First-principles data

Formula; Case; Functional; Remark; log10 of the ZPE-corrected reverse rate constant in s⁻¹ at 125 °C; log10 of the ZPE-corrected reverse rate constant in s⁻¹ at 400 °C
an O vacancy near the interface of monoclinic HfO2(001) on amorphous SiO2; 2.2 Å into the amorphous SiO2 from interface 1, total charge +1, reaction: among the atoms of Si-H-Si, a step that breaks Hf-O, Hf-O, Si-O, Si-O and Si-H and forms Si-Si and O-H; HSE06 + transition-state theory with a kT/h prefactor; "one path at one site in one model; a more direct path may be much lower; may include a change elsewhere in the stack; the products have a lower arrangement; not checked against measurements"; -1.1; 4.8
Si4O5N2 on Si(001); Si dangling bond (backed by three Si, a model of the Pb1 centre) near the interface, 1.0 Å into the Si from interface 2, total charge 0, reaction: Si• + H2O → Si-OH + H; LC-ωPBE + transition-state theory with a kT/h prefactor; "one path at one site in one model; the bonds that change differ from those named; the released atom ends up bonded, not free; not checked against measurements"; 7.6; 10.0
unsaturated bond on a Ga atom bonded to three N atoms, close to the interface of SiO2 on the polar faces of Al0.25Ga0.75N; 0.6 Å into the Al0.25Ga0.75N from interface 1, the metal face, (0001), of Al0.25Ga0.75N against SiO2, total charge +1, reaction: Ga-H + H on an anion → bare Ga + H2; HISS + transition-state theory with a kT/h prefactor; "one path at one site in one model; not checked against measurements"; 10.0; 11.4
an O vacancy near the interface of amorphous HfO2 on amorphous InGaZnO4; 6.7 Å into the amorphous InGaZnO4 from interface 2, total charge 0, reaction: the O vacancy + H2 → 2 H on its cations; RPBE + transition-state theory with a kT/h prefactor; "one path at one site in one model; may include a change elsewhere in the stack; the products have a lower arrangement; not checked against measurements"; 2.8; 7.2
Si2=N• dangling bond near the Si3N4/Si(001) interface; 4.3 Å into the amorphous Si3N4 from interface 2, total charge 0, reaction: N• + H2 → N-H + H; RPBE + transition-state theory with a kT/h prefactor; "one path at one site in one model; not checked against measurements"; 9.8; 11.3
near-interface V_O at Si(001)/SiO2, interface model 2; 1.4 Å into the Si from interface 1, total charge 0, reaction: Si-Si + H2 → Si-H + H-Si; RPBE + transition-state theory with a kT/h prefactor; "one path at one site in one model; may include a change elsewhere in the stack; not checked against measurements"; -7.1; 1.3
trivalent carbon defect bonded to three silicon atoms near the interface of SiO2 on the polar faces of 4H-SiC; 0.8 Å into the 4H-SiC from interface 2, the C face, (000-1), of 4H-SiC against SiO2, total charge +1, reaction: among the atoms of C-H + H in a bond of the channel, a step that breaks C-H and Si-H and forms C-H and C-Si; HISS + transition-state theory with a kT/h prefactor; "one path at one site in one model; a more direct path may be much lower; the products have a lower arrangement; the same calculation in HSE06 missed its lab check"; 2.0; 6.7
unsaturated Si bond with three Si back-bonds near the SiO2/Si0.75Ge0.25(001) interface, Si0.75Ge0.25 being strained to Si; 0.8 Å into the Si0.75Ge0.25 from interface 2, total charge 0, reaction: Si-H → bare Si + H in a nearby bond; HSE06 + transition-state theory with a kT/h prefactor; "one path at one site in one model; more than one step, with one saddle converged; the products have a lower arrangement; this method missed its lab check"; 6.8; 9.5